First-principles data

MnCoP (Pnma), (010) surface, 5.1 Å film by MACE-MPA-0 (machine-learned potential) → surface energy 1.94 J/m²
Hf2CN (R-3m), Zr substituting for Hf, 1 in 14 by r²SCAN → lattice constant a 3.238 Å, lattice constant c 15.89 Å, mean distance from the doped site to its 6 nearest neighbours 2.316 Å, change in volume per atom 0.367 %
trigonal Al2NP (P3m1), neutral N-on-P antisite defect (N_P), 36 atoms/cell by B3LYP → calculated widest gap near the Fermi level 1.026 eV, calculated gap between filled and empty levels 1.026 eV
monoclinic KSbSe2(001) surface (P2/c), d_slab = 6.3 Å by HSE06@PBE → ionization potential 5.32 eV
PdPt5ZnAl (I212121) by PET-OMat-S (machine-learned potential) → formation energy -0.51 eV per atom
monoclinic ordered Al0.75In0.25N(010) surface (Cm), d_slab = 4.8 Å by r²SCAN → calculated band gap 1.47 eV
trigonal BeCdHgSe3 (P3m1), Li atom occupying a Be lattice site (Li_Be), 1-in-4 replacement by GGA-PBEsol → calculated widest gap near the Fermi level 0.306 eV, calculated gap between filled and empty levels 0.000 eV
triclinic InAl4GaN6 (P1) by PET-MAD-S 1.6+D3(BJ) (machine-learned potential) → bulk modulus 194 GPa
trigonal MnCoS2(10-10) surface (P-3m1), d_slab = 11.3 Å by PET-OMat-S (machine-learned potential) → surface energy 0.53 J/m²
tetragonal In4SnPb3 (I-42m) by MACE-MPA-0 (machine-learned potential) → volume 30.1 Å³ per atom
hexagonal Y4Sb2S3 (P-6m2) by optB88-vdW → formation energy -1.73 eV per atom
C15 ZrFe2, neutral Fe-site vacancy (V_Fe), 24 atoms/cell by GGA-PBEsol (remark: doubtful) → net spin moment of the cell 19.21 μB
MgSiO3 (C2/m), (100) surface, 18.5 Å film by PBE+D3(BJ) → ionization potential 7.70 eV
CoNiSi4 (R-3m), Ge substituting for Si (10-fold site), 1 in 16 by r²SCAN → density of states within about 0.4 eV of the Fermi level 0.176 states/eV per atom
rhombohedral HfZrCN (R3m), neutral Hf-site vacancy (V_Hf), 28-site supercell, all Δμ = 0 relative to the elemental phases by GGA-PBEsol (remark: doubtful: it includes the strain energy of another functional's geometry) → formation energy 6.22 eV
alpha-cristobalite SiO2, neutral O-site vacancy (V_O), 24 atoms/cell by GGA-PBEsol → mean outward shift of the defect site's first shell of neighbours -0.291 Å, largest shift of a host atom 0.837 Å
rhombohedral CdInAlO4 (R3m), Pb atom occupying an In lattice site (Pb_In), (0001) biaxial strain ε∥ = +1.5% (ordered-cell indexing), 1 of 4 sublattice sites by GGA-PBEsol → substitution energy 2.12 eV
B1 BaS by revPBE → calculated band gap 2.36 eV [experiment: band gap 3.78 eV]
Au, (110) film, about 13 Å thick, with Pd for the outermost Au by DFT-LDA (remark: doubtful) → density of states within about 0.2 eV of the Fermi level 0.439 states/eV per atom
tetragonal YNi2P2(100) surface (I4/mmm), d_slab = 7.7 Å by PET-OMat-S (machine-learned potential) → surface energy 1.40 J/m²
MgSn, (100) film, about 11 Å thick (on the ordered crystal's own axes), with Ag for the outermost Mg by PBE+SOC → work function 4.13 eV
trigonal ordered PtSe0.25S1.75 (P3m1) by PBE+D3(BJ) → volume 17.6 Å³ per atom
orthorhombic In3P2As(010) surface (Imm2), d_slab = 6.4 Å by HSE → ionization potential 5.40 eV
Janus SnSSe (P3m1), 2D sheet, 2 monolayers by HSE06@PBE → calculated smallest direct gap 1.883 eV
orthorhombic ordered Sc0.5In0.5N (Pmmn) by DFT-LDA → mean electron effective mass 0.66 electron masses
Si-I, neutral interstitial Si (Si_i), 54-site supercell, all Δμ = 0 relative to the elemental phases by DFT-LDA (remark: doubtful: it includes the strain energy of another functional's geometry) → formation energy 2.94 eV
orthorhombic B4NP3 (Pmm2), neutral Li in an interstitial position (Li_i), 32-site supercell, all Δμ = 0 relative to the elemental phases by r²SCAN (remark: doubtful: it includes the strain energy of another functional's geometry) → formation energy 2.35 eV
orthorhombic ordered NiGe0.5Si0.5(110) surface (Pmm2), d_slab = 4.6 Å by RPBE (remark: doubtful: it includes the strain energy of another functional's geometry) → surface energy 0.63 J/m²
ordered PtGe0.5Si0.5, (001)-cut slab, around 7 Å in thickness, indices relative to the ordered structure's axes by GGA-PBEsol → work function 4.86 eV
Ga2Al2SbAs3 (R3m), (11-20) surface, 4.1 Å film by GGA-PBE → electron affinity 3.62 eV
VNiF (R3m), (11-20) surface, 5.2 Å film by GGA-PBE → density of states within about 0.2 eV of the Fermi level 0.783 states/eV per atom
corundum-type In2O3(0001) surface (R-3c), d_slab = 9.8 Å by GGA-PBE → electron affinity 5.10 eV [experiment: In2O3 (Ia-3): electron affinity 4.5 eV]